B6As (R-3m), N on As's site, in the growth that favours it most
functional: r2SCAN with HSE06 band edges
midgap formation energy: 2.50 eV

AuIn5Te8 (C2), (001) surface, ending in Te over AuIn, from the bulk band edges
functional: r2SCAN+rVV10
electron affinity: 4.95 eV

Ba2NbN3 (C2/c), (001) surface, ending in N over Ba, from the bulk band edges
functional: HSE06
E$_{vac}$ − E$_{VBM}$: 4.39 eV

Ca$_5$Se$_4$S (Immm), (001) face, a half layer of CaSe termination above CaSe, CaSe and CaS, from the bulk band edges
functional: HSE06
electron affinity: 2.32 eV

rock-salt RbH (Fm-3m), Ba on Rb's site, in equilibrium with the phases into which the crystal would decompose
functional: r2SCAN+rVV10 with HSE06 band edges
remark: further charges may be stable
midgap formation energy: -0.20 eV

SrCa3Ge2 (Pmc21), B on Ge's site, site 2a at 0 0.36 0.76, in the growth that favours it most
functional: r2SCAN with HSE06 band edges
E$_f$(q = +1, E$_F$ = E$_{VBM}$): 1.82 eV
E$_f$(q = 0, E$_F$ = E$_{VBM}$): 1.87 eV
E$_f$(q = -1, E$_F$ = E$_{VBM}$): 2.36 eV

ScBiTe$_3$ (R3m), Bi interstitial (Bi$_{i}$)
functional: r2SCAN+rVV10 with HSE06 band edges
remark: further charges may be stable
unpaired-electron count n$_{unp}$ at a net charge of +3: 0.00
unpaired-electron count n$_{unp}$ at a net charge of +2: 1
unpaired-electron count n$_{unp}$ at a net charge of +1: 0.00
unpaired-electron count n$_{unp}$ at a net charge of -1: 0.00

ZnS (F-43m), N migration by the vacancy mechanism, zinc-blende, on S's site, paired with a vacancy of S, charge -1
functional: r2SCAN
remark: The lowest form's or the saddle's largest moves, in the smaller cell and then in HSE06, add up to over 0.8 Å, so HSE06's value is less sure
migration barrier in all three dimensions: 3.35 eV
energy of the highest saddle point for an impurity jump: 3.35 eV